First-principles data

AgKTe (space group P63/mmc) by HSE -> calculated band gap Eg 1.4 eV